Task: estimate the DFT (LDA) result for a two-dimensional (2D) nanosheet of monoclinic Ga₃In₃SSe₅ (Cm, monoclinic) (2 layers).
Answer: ionization potential (IP) 5.7 eV

Task: estimate the HISS+SOC result for the (100) surface of tetragonal WGaInO₆ (P-42₁m, tetragonal) (4.7 Å film).
Answer: ionization potential (IP) 9.3 eV

Task: estimate the mBEEF result for Hg at the Ga position (site 2 of 6) in a sheet of Ga₆Te₅Se (1 in 18) (remark: doubtful).
Answer: ionization potential (IP) 5.4 eV

Q: What does DFT (r2SCAN) give for the (110) surface of orthorhombic AuKRbAs (Ama2, orthorhombic) (12.1 Å film)?
A: The ionization potential (IP) is 2.3 eV.

Q: What does HISS+SOC give for the (001) surface of monoclinic NbLuO₄ (C2/m, monoclinic) (20.2 Å film)?
A: The ionization potential (IP) is 9.1 eV.

Task: estimate the DFT (LDA) result for the (11-20) surface of ilmenite-type ZnSiO₃ (7.1 Å film).
Answer: ionization potential (IP) 7.3 eV

Q: What does DFT-PBEsol give for the (100) surface of orthorhombic AlB₂PAs₂ (Imm2, orthorhombic) (8.8 Å film)?
A: The ionization potential (IP) is 5.4 eV.

Q: What does DFT (r2SCAN) give for a two-dimensional (2D) nanosheet of orthorhombic WSSe (Pnma, orthorhombic) (3 layers)?
A: The ionization potential (IP) is 5.2 eV.

Q: What does optB88-vdW give for the (001) surface of tetragonal MgK₂H₄ (I4/mmm, tetragonal) (13.4 Å film)?
A: The ionization potential (IP) is 3.6 eV.

Task: estimate the optPBE-vdW result for the (001) surface of monoclinic Bi₃ScS₆ (P2₁/m, monoclinic) (11.0 Å film).
Answer: ionization potential (IP) 4.9 eV

Q: What does hybrid DFT (HSE06) give for the (100) surface of orthorhombic AgFrS (Cmcm, orthorhombic) (10.7 Å film)?
A: The ionization potential (IP) is 4.7 eV.

Task: estimate the BLYP result for the (010) surface of monoclinic SnBaO₃ (C2/c, monoclinic) (10.4 Å film).
Answer: ionization potential (IP) 3.6 eV
Experimentally, SnBaO3 (Pm-3m) has an ionisation energy of 7.01 eV.

Q: What does WC give for the (010) surface of monoclinic Cd₃SSe₂ (Cc, monoclinic) (19.1 Å film)?
A: The ionization potential (IP) is 5.7 eV.

Q: What does hybrid DFT (HSE06) give for the (100) surface of YScCr2O8 (I-4m2) (6.9 Å film)?
A: The ionization potential (IP) is 7.0 eV.

Q: What does DFT-PBEsol give for a two-dimensional (2D) nanosheet of TlCaI₃?
A: The ionization potential (IP) is 5.9 eV.

Q: What does hybrid DFT (HSE06) give for the (11-20) surface of rhombohedral Al₄GaP₂As₃ (R3m, rhombohedral) (5.9 Å film)?
A: The ionization potential (IP) is 5.9 eV.

Task: estimate the hybrid DFT (HSE06) result for the (11-20) surface of trigonal Zn₂MgO₃ (P-3m1, trigonal) (6.0 Å film).
Answer: ionization potential (IP) 5.8 eV

Q: What does DFT (r2SCAN) give for the (010) surface of monoclinic V₂Co₂O₇ (C2/m, monoclinic) (8.5 Å film) (remark: doubtful: the cell isn't fully relaxed)?
A: The ionization potential (IP) is 6.0 eV.

Q: What does hybrid DFT (HSE06) give for a (010) slab of ZnBeS₂ (about 7 Å thick ({110} on the underlying cubic axes), with Te for the outermost S)?
A: The ionization potential (IP) is 5.7 eV.

Q: What does hybrid DFT (HSE06) give for the (10-11) surface of rhombohedral HfMgO₃ (R-3, rhombohedral) (17.5 Å film)?
A: The ionization potential (IP) is 7.3 eV.

Task: estimate the DFT-PBEsol result for the (101) surface of tetragonal Gd₂O₂Te (I4/mmm, tetragonal) (3.7 Å film).
Answer: ionization potential (IP) 3.5 eV

Task: estimate the r2SCAN+rVV10 result for the (010) surface of monoclinic ZrBa₂Li₂S₅ (C2/m, monoclinic) (8.0 Å film).
Answer: ionization potential (IP) 5.0 eV

Task: estimate the DFT (r2SCAN) result for the (100) surface of Cu2AlBSe4 (I-4) (10.8 Å film).
Answer: ionization potential (IP) 5.7 eV

Task: estimate the hybrid DFT (HSE06) result for the (11-20) surface of trigonal AlGeP (P3m1, trigonal) (9.8 Å film).
Answer: ionization potential (IP) 5.4 eV